Computed values

DD-PBE0 run on HfTi3Si2C6 [P3m1] finished: calculated lowest direct band-gap energy E_dir = 1.236 eV
rVV10 run on ScZnAlO4 [R3m], -1.2% uniaxial strain along [0001] finished: calculated lowest direct band-gap energy E_dir = 3.040 eV